| compound | theory | ⟨ε_∞⟩ | long-wavelength index of refraction (isotropic average) | lab value |
|---|---|---|---|---|
| thortveitite-type scandium pyrogermanate | r²SCAN | 3.576 | 1.891 | refractive index 1.847 |